Calculations on Ba₆IrAu₂ in Pnnm with r2SCAN meta-GGA yield a theoretical E_gap with SO coupling of 0.00 eV.
With r2SCAN+rVV10, we obtain for Gd-155 Mossbauer data on GdSiTe₃ in R-3 a δ(Gd) relative to the SmPd₃ source of 0.48 mm/s, a Gd Mössbauer quadrupole coupling constant e²qQ of -1.36 mm/s, a zz component of the Gd electric-field-gradient tensor in its principal axis system of -3.09 ×10²¹ V/m² and an electric field gradient asymmetry η at the gadolinium nucleus of 0.01.
Calculations on the 57Fe Mössbauer spectrum of C10H10FeN12O2 in P21/c with r2SCAN+rVV10 yield a δ(Fe) relative to α-Fe of 0.47 mm/s, a Fe quadrupole splitting of 1.21 mm/s, a zz component of the Fe electric-field-gradient tensor in its principal axis system of 6.90 ×10²¹ V/m² and an electric field gradient asymmetry η at the iron nucleus of 0.56.
Calculations on SrZr₄Se₈ in R-3m with r2SCAN+rVV10 yield a plasma frequency ωp of 2.84 eV, an rms band velocity at the Fermi level of 4.90 ×10⁵ m/s, a ρλ of 30.9 ×10⁻¹⁶ Ω m², a plasma frequency along the direction where it is lowest of 0.94 eV, a highest plasma frequency ωp in any direction of 3.41 eV and a ρλ along the most favorable axis of 21.5 ×10⁻¹⁶ Ω m².